First-principles data

With PBE0-D3(BJ), we obtain for gaseous AsH2(OiPr) a R(As-H), central atom-ligand of 1.534 Å, a R(As-O), central atom-ligand of 1.781 Å, an IAO atomic charge at the As centre of 0.51 e and a Q_Bader of the central As of 1.18 e.
Calculations on gaseous AsH2Br⁻ (doublet, anion of: bromoarsine) with ωB97X-D3(BJ) yield a centre-to-ligand As–H distance of 1.520 Å, an As–Br distance of 3.042 Å, a minimum Br-As-H angle of 85 degrees, a maximum Br–As–H valence angle of 86 degrees and an angle H-As-H of 92 degrees.
Calculations on gaseous AsH2(SiMe3) with PBE0-D3(BJ) yield a R(As-H), central atom-ligand of 1.520 Å, a R(As-Si), central atom-ligand of 2.375 Å, an IAO atomic charge at the As centre of -0.13 e and a Q_Bader of the central As of 0.02 e.
With ωB97X-D3(BJ), we obtain for gaseous AsHI⁺ (singlet, cation of: hydridoiodoarsenic) an As–H distance of 1.523 Å, an As–I distance of 2.374 Å and a θ(H–As–I) of 95 degrees.